First-principles data

* LiSnAs [R3m, rhombohedral]: r2SCAN meta-GGA net magnetization 0.0 μ_B/atom
* KBi(CO3)2 [C2/c]: HSE06 hybrid DFT net magnetization 0.0 μ_B/atom
* Zr<sub>3</sub>P<sub>2</sub>Te [R-3m, rhombohedral]: r2SCAN meta-GGA net magnetization 0.0 μ_B/atom
* BaAg<sub>2</sub>SnGe [I4mm, tetragonal]: DFT (PBEsol) net magnetization 0.0 μ_B/atom
* Rh<sub>3</sub>PbBi<sub>2</sub> [P6/mmm, hexagonal]: r2SCAN meta-GGA net magnetization 0.0 μ_B/atom
* CsMgAs [P4/nmm, tetragonal]: r2SCAN+rVV10 net magnetization 0.0 μ_B/atom
* KTaSiO<sub>5</sub> [P4<sub>1</sub>, tetragonal]: r2SCAN meta-GGA net magnetization 0.0 μ_B/atom
* corundum-type Mg<sub>4</sub>Nb<sub>2</sub>O<sub>9</sub>: HSE06 hybrid DFT net magnetization 0.0 μ_B/atom
* SbC<sub>2</sub>H<sub>2</sub>I<sub>3</sub> [P4/mmm, tetragonal]: r2SCAN+rVV10 net magnetization 0.0 μ_B/atom
* β-strontium imide: r2SCAN+rVV10 net magnetization 0.0 μ_B/atom
* Ra<sub>2</sub>MgPdH<sub>6</sub> [Fm-3m, cubic]: r2SCAN meta-GGA net magnetization 0.0 μ_B/atom
* distrontium copper trioxide (Sr<sub>2</sub>CuO<sub>3</sub>) [Immm, orthorhombic]: r2SCAN+rVV10 net magnetization 0.0 μ_B/atom
* HfIrH<sub>3</sub> [Cmcm, orthorhombic]: r2SCAN meta-GGA net magnetization 0.0 μ_B/atom
* ammonium bromide phase IV: r2SCAN+rVV10 net magnetization 0.0 μ_B/atom
* Na<sub>5</sub>SnSb [R3m, rhombohedral]: r2SCAN meta-GGA net magnetization 0.0 μ_B/atom
* LiZn<sub>2</sub>Al [Pmmn, orthorhombic]: r2SCAN meta-GGA net magnetization 0.0 μ_B/atom
* nitrate of potash (KNO<sub>3</sub>) [C2/m, monoclinic]: r2SCAN meta-GGA net magnetization 0.0 μ_B/atom
* CaGa<sub>3</sub> [Pm-3m, cubic]: DFT (PBEsol) net magnetization 0.0 μ_B/atom
* K<sub>2</sub>P<sub>2</sub>S<sub>6</sub> [Immm, orthorhombic]: r2SCAN+rVV10 net magnetization 0.0 μ_B/atom
* HfRuTe [F-43m, cubic]: r2SCAN meta-GGA net magnetization 0.0 μ_B/atom
* Hf<sub>2</sub>CuSb<sub>3</sub> [P-4m2, tetragonal]: r2SCAN meta-GGA net magnetization 0.0 μ_B/atom
* TiGeO<sub>4</sub> [I-4, tetragonal]: r2SCAN meta-GGA net magnetization 0.0 μ_B/atom
* LaAuGeH [P-3m1, trigonal]: r2SCAN meta-GGA net magnetization 0.0 μ_B/atom
* Re<sub>2</sub>Ga<sub>3</sub>Ge [P4mm, tetragonal]: DFT (PBE) net magnetization 0.0 μ_B/atom